First-principles data

* amorphous In-Ga mixed oxide with a molar In-to-Ga ratio of 1:2, O atom (bonded to 3 Ga; 2.55 Å from the defect) at an O vacancy (charge +2; the missing O was bonded to 2 In and 2 Ga; nearest metals In at 2.1 Å, Ga at 2.4 Å, Ga at 2.5 Å, In at 2.5 Å and Ga at 3.6 Å): LAK on r2SCAN geometries (remark: such values missed their lab check; a learned potential made the glass) quadrupole coupling C_Q of ¹⁷O 3.78 MHz
* the gas-phase reaction TeMe(SiMe3) → TeMe + SiMe3: a collision-limit estimate on CCSD(T)//PBE0-D3(BJ) (remark: not checked against measurements; spin-orbit coupling is treated only roughly) log10 of an upper bound on the high-pressure rate constant in s⁻¹ (200 °C) -12.6, log10 of an upper bound on the high-pressure rate constant in s⁻¹ (300 °C) -7.2, log10 of an upper bound on the high-pressure rate constant in s⁻¹ (400 °C) -3.5